* Sn3TiSSe7 in P3m1, no. 156, at p = 2 GPa: r2SCAN+D3(BJ) volume per atom 23 Å3/atom